- MoFeP (Pnma), +1.5% uniaxial strain along [001]: DFT (PBEsol) atomic volume 12 Å^3/atom
- GeSiO4 (F-43m, No. 216): rigid-ion Morse (force field) compression modulus 123 GPa
- WCo2Al (Fm-3m, No. 225), ferromagnetic configuration: DFT-LDA (remark: doubtful) DOS near EF (about ±0.4 eV) 1.067 states/eV per atom, spin polarisation near the Fermi level -21.02 %
- CdZn3S3Se (P3m1, No. 156): Stillinger-Weber (force field) atomic volume 22 Å^3/atom
- In2SeS (P-3m1): PBE+D3(BJ) (remark: doubtful) orientationally averaged electronic relative permittivity εr,∞ 7.913, n_avg (long-wavelength limit, mean over directions) 2.813
- InAl3Sb4 (R3m, No. 160): DFT (PBE) (remark: without LO-TO splitting) ω_max(Γ) 312 cm-1
- PbSnSSe (R3m, No. 160), under biaxial strain of +0.8% in the (0001) plane: DFT (PBEsol) length of lattice vector a 4.221 Å, cell length c 20.33 Å, crystal density 6.939 g/cm3, mean distance to the closest neighbouring atom 2.932 Å, minimum first-shell distance around Se 2.977 Å, longest Se–X distance (X = first-shell neighbor) 3.041 Å
- ZrTiNbN3 (I4mm, No. 107): DFT (PBE) formation enthalpy -1.5 eV/atom